DFT results

As2MgPd4 (P1), neutral Pd self-interstitial (Pd_i), 28-atom supercell, elemental reference states | LDA (remark: doubtful: it includes the strain energy of another functional's geometry) | formation energy: -0.28 eV
Ca5F2N4Ta (Amm2), neutral N self-interstitial (N_i), 36-atom supercell, elemental reference states | HSE (remark: doubtful: it includes the strain energy of another functional's geometry) | formation energy: -2.88 eV
As4Ga2In3Sb (Cm), neutral antisite Ga on the In sublattice (Ga_In) (site 2 of 3), 30-atom supercell, elemental reference states | LDA (remark: doubtful: it includes the strain energy of another functional's geometry) | formation energy: -0.01 eV
B3Ba4N6Na (Im-3m), neutral N self-interstitial (N_i), 28-atom supercell, elemental reference states | GGA-PBEsol | formation energy: 2.14 eV
LaGaGe (P3m1), neutral Ge vacancy, 24-atom cell, from the pure elements | SevenNet-l3i5 (machine-learned potential) | formation energy: 1.28 eV
Hf6Ta2C5N3 (Pm), neutral N vacancy (site 2 of 3), 32-atom cell, from the pure elements | GGA-PBEsol | formation energy: 2.25 eV
Pt2RuTa (P4/mmm), neutral Ta-site vacancy (V_Ta), 32-atom supercell, elemental reference states | HSE (remark: doubtful: it includes the strain energy of another functional's geometry) | formation energy: 3.88 eV
NbPt2S8Sn (C2/m), neutral antisite Sn on the Pt sublattice (Sn_Pt), 24-atom supercell, elemental reference states | TM (remark: doubtful: it includes the strain energy of another functional's geometry) | formation energy: -0.69 eV